Computed values

r2SCAN+rVV10 gives the reaction O-SiH2(NEt2)* + N2H4 → O-SiH2(NHNH2)* + HNEt2 (co-reactant's ligand exchange; following O-H* + SiH2(NEt2)2 → O-SiH2(NEt2)* + HNEt2; the grafted Si is bonded to one O of the surface) on α-cristobalite SiO2(101) at a hydroxyl coverage of 4.9 nm⁻² (one OH per silanol Si) (A_cell = 1.63 nm²) (remark: not checked against measurements) an initial-state adsorption energy ΔE_ads (negative if energetically favourable) of -0.90 eV, a net energy change from isolated reactants to isolated products of 0.09 eV and an energy of the separated products relative to the separated reactants for the best site identified of -0.18 eV.
HSE06-D3(BJ)//r2SCAN+rVV10 gives the reaction Sn(acnac)3* + F* → Sn vacancy + SnF(acnac)3(g) (acnac = 4-iminopent-2-en-2-olate) at a top Sn atom (originally bonded to 5 O and 1 F) on fluorinated (110) face of rutile-phase SnO2 carrying 9.3 fluorine atoms per square nanometer (1.29 nm² slab cell) (remark: not checked against measurements; a state may be metastable; crowded by its periodic images; sensitive to the slab's thickness) an etch product desorption energy of 4.13 eV.
PBEsol ΔSCF on r2SCAN+rVV10 geometries gives an S atom (bonded to H and C, and to Hf of the surface) of intact adsorbed EtSH on amorphous HfO2 with 6.7 F per nm² (coverage 0.84 per nm²) (remark: not checked against measurements; one small patch, and a learned potential made the glass; the surface is metastable, as it has a lower form) a ΔBE(S 2p3/2) vs. S bonded to H and C in EtSH(g) of 0.37 eV.
r2SCAN+rVV10 gives the reaction BH2* → BH* + H* (decomposition of an adsorbed fragment; the group's H moves to a surface Si atom that is three or more bonds from its site, and its B atom bonds to a surface Si atom that is two bonds from its site) at two neighbouring rebonded atoms at a step's foot (Si-BH2 and Si-H) on otherwise bare Si(001)-2×1 surface with rebonded SB-type steps (in-plane supercell area 4.73 nm²) (remark: not checked against measurements; a bare dimer is flat rather than buckled in some state; its electronic state is in doubt; the steps were kept buckled, though a level form with spins is lower in some methods; the surface rearranged as it relaxed) an energy of reaction of -0.87 eV.